First-principles data

ωB97X-D3(BJ) run on transition structure for RuO₃(SiH₂ClO)Cl formation by gas-phase addition of SiH₂Cl₂ to RuO₄, singlet PES finished: r(Si–Cl) for the bond being broken = 2.27 Å, MBO of the breaking Si–Cl bond = 0.74, Ru···Cl separation in the nascent bond = 2.78 Å, Mayer's bond order for the nascent ruthenium-chlorine bond = 0.42, Si···O separation in the nascent bond = 1.89 Å, Mayer's bond order for the nascent silicon-oxygen bond = 0.57
LAK on r2SCAN geometries run on amorphous In-Ga-Zn oxide (In:Ga:Zn = 1:2:1), O atom (bonded to 2 In, 1 Ga and 1 Zn; 3.40 Å from the defect) at interstitial H (charge -1; as a hydroxyl; nearest metals Ga at 2.3 Å, In at 2.5 Å, Ga at 2.6 Å, In at 2.8 Å and Ga at 2.9 Å) (remark: such values missed their lab check; a learned potential made the glass; it may ionize in a larger cell; metals trap two of the electrons, and in HSE06 such forms are almost never as stable as charge +1; includes a lasting rearrangement of the glass) finished: C_Q(¹⁷O) = 1.64 MHz
r2SCAN+rVV10 run on β-Si₃N₄ (101̄0) facet taken from the bare state to a loading of 0.8 adsorbed HF per nm², simulation cell with a 1.32 nm² cross-section parallel to the surface (remark: a rebuilt layer, which a real surface needn't reach) finished: back-bond scission count per cell = 1
RPBE//r2SCAN+rVV10 run on amorphous HfOF2, reaction Hf* + 4 F* + 2 SiBr4(g) → Hf vacancy + HfF2Br2(g) + 2 SiFBr3(g) at a top Hf atom (originally bonded to 6 F), 1.39 nm² cell (remark: r2SCAN+rVV10 missed its lab check on which materials etch; one site of one small amorphous model) finished: overall ΔE per removed atom = 0.29 eV
DFT-LDA run on polar orthorhombic (Pca21) ZrO2 with uncompensated vacancies on 3.12% of the O sites, stress-free, Zr32O62 cell, single domain, axis 1 the long one and 3 along the polarization as counted from fluorite (remark: not checked against measurements) finished: piezo coefficient d33 = -5.7 pm/V, piezo coefficient d31 = 0.1 pm/V, piezo coefficient d32 = -2.6 pm/V, piezo coefficient d15 = -1.9 pm/V, piezo coefficient d24 = 8.7 pm/V, clamped-film piezoelectric coefficient d33,f along c = -6.67 pm/V
r2SCAN-D4//ωB97X-D3(BJ) run on gas-phase negative ion formation via e⁻ + V(O)H → VH⁻ + O (remark: not checked against measurements) finished: thermodynamic threshold (T = 0 K) = 6.02 eV
transition-state theory on r2SCAN+rVV10 run on clean ruthenium (0001) surface, reaction AlMe3 → C3H8Al* + H* (by C-H scission; AlMe3 = trimethylaluminium) at a full inhibitor layer of butanethiol (bound by BuSH → C4H9S* + ½ H2; 5.7 per nm²), supercell area 1.57 nm², p_gas = 10 Pa (remark: not checked against measurements; a higher saddle may lie on the way; from a constrained structure, not a true saddle; other bonds change too; the inhibitors move aside, over an unknown barrier; the top may be a constrained point on the way into the layer; with estimated vibrations) finished: lg(A/s⁻¹) for the forward reaction of the adsorbed reactant, T = 250 °C = 10.5, log10 of the surface reaction rate constant relative to the adsorbed state, k in s⁻¹, T = 250 °C = -13.9
RPBE ΔSCF on r2SCAN+rVV10 geometries run on adsorbate-free Rh(111), C atom (in CH3; bonded to 3 H, and to 3 Rh of the surface; one of 2 alike) of reacted InMe3 (split into CH3In (on Rh) and 2 × CH3 (on Rh)), surface concentration Γ = 1.01 nm⁻² (remark: its lab check passed, but had no case like this; other products may be lower) finished: C 1s BE (vs. EF, one-point calibration to experiment) = 284.16 eV